HfZrO4 in Pc, C on O's site next to Y on Zr's site, polar orthorhombic phase, Hf and Zr in alternate (001) planes, charge -1, on the O site with 2 Hf at 2.13 to 2.25 Å and 2 Zr at 2.13 to 2.26 Å; DFT-r2SCAN (remark: such values missed their lab check); initial-state O 1s core-level binding energy shift relative to the pristine crystal for an atom 2.3 Å from the defect center -0.25 eV; initial-state O 1s core-level binding energy shift relative to the pristine crystal for an atom 2.4 Å from the defect center -0.32 eV; initial-state O 1s core-level binding energy shift relative to the pristine crystal for an atom 2.6 Å from the defect center -0.39 eV; initial-state O 1s core-level binding energy shift relative to the pristine crystal for an atom 2.7 Å from the defect center 1.36 eV; initial-state O 1s core-level binding energy shift relative to the pristine crystal for an atom 2.8 Å from the defect center 0.00 eV; initial-state O 1s core-level binding energy shift relative to the pristine crystal for an atom 2.9 Å from the defect center -0.45 eV